Calculated properties

According to PET-MAD-S 1.6 (machine-learned potential), BaSrCa2Sn2 (space group Pmn21) has a bulk modulus K of 30 GPa.
At the PET-OMAD-S (machine-learned potential) level, LaPdGe2Si (space group I4mm) shows a bulk modulus K of 98 GPa.
According to PET-OMAD-S (machine-learned potential), Au$_7$Pd$_2$ (space group P-31m) has a bulk modulus K of 171 GPa.
At the GGA-PBEsol level, Mg$_2$NiO$_6$Pd (space group R3) shows a bulk modulus K of 173 GPa.
At the MACE-MPA-0 (machine-learned potential) level, Ag$_3$MnSe$_4$ (space group I-42m) shows a bulk modulus K of 49 GPa.
At the HISS level, Nb2CuAl3 (space group P63/mmc) shows a bulk modulus K of 169 GPa.
At the EAM (force field) level, Cu$_4$FePd$_4$ (space group I4/mmm) shows a bulk modulus K of 148 GPa.
At the MACE-MPA-0 (machine-learned potential) level, Ge$_4$HfNb$_2$Sc$_4$Ti (space group I-42m) shows a bulk modulus K of 104 GPa.